DFT results

When a neutral Ge-site vacancy (V_{Ge}) in ordered Ge0.75Si0.25 (R-3) (cell size N_atoms = 64) is calculated with GFN1-xTB (tight binding), the density of electronic states g(E) within roughly 0.4 eV on either side of the Fermi level is 0.233 states/eV per atom.
We ran GGA-PBEsol on Cs2PdCuCl6 (I4/mmm) and found that its density of electronic states g(E) within roughly 0.4 eV on either side of the Fermi level is 0.220 states/eV per atom.
We ran GGA-PBEsol on a neutral Ni-on-Ge antisite in SrNi2Ge (P63/mmc) (32-atom cell) and found that its density of electronic states g(E) within roughly 0.4 eV on either side of the Fermi level is 0.661 states/eV per atom.
When P on the Si site (P_{Si}) in GeSiC (I-4m2) (1 out of 10) is calculated with SCAN+rVV10, the density of electronic states g(E) within roughly 0.4 eV on either side of the Fermi level is 0.114 states/eV per atom.